First-principles data

mBJ run on Na2TlPO4 (I-42m) (remark: doubtful) finished: harmonic mean of the directional hole effective masses = 1.051 m_0
GGA-PBEsol run on FrRb2Ag3As2 (R-3m, rhombohedral) (remark: doubtful) finished: harmonic mean of the directional hole effective masses = 0.571 m_0
vdW-DF run on Pb2LaNbO6 (I4/m, tetragonal) finished: harmonic mean of the directional hole effective masses = 0.690 m_0
TM run on CsNaO (P4/nmm, tetragonal) (remark: doubtful: it relaxed to a cell whose proportions differ from the given one's by over 8%) finished: harmonic mean of the directional hole effective masses = 1.492 m_0
HLE17 run on K2Au2Se3S (Amm2, orthorhombic) finished: harmonic mean of the directional hole effective masses = 2.037 m_0
r²SCAN run on BaSrPb2Sb2O (Imm2) finished: harmonic mean of the directional hole effective masses = 0.311 m_0, maximum zone-centre vibrational frequency of the computational cell = 292.1 1/cm
r²SCAN run on K2NaLiZn2S4 (C222, orthorhombic) (remark: doubtful) finished: harmonic mean of the directional hole effective masses = 1.206 m_0
GGA-PBEsol run on Cs2K2BeAs2 (R-3m, rhombohedral) finished: harmonic mean of the directional hole effective masses = 1.398 m_0, G_Hill = 5.07 GPa, isotropic Young's modulus in the Voigt–Reuss–Hill (VRH) scheme = 13.70 GPa, C11 = 25.40 GPa, C12 = 10.16 GPa